DFT results

HSE06 predicts that CdS (cadmium sulphide) (P6₃mc, No. 186) (in the HgS lattice) has a calculated smallest direct gap of 2.042 eV. When unstrained CdS (P63mc) is measured, the band gap is 2.42 eV (bulk).

r2SCAN predicts that wurtzite copper iodide has a calculated smallest direct gap of 1.727 eV. Measurements on CuI (F-43m) find a band gap of 3.1 eV (approximate value).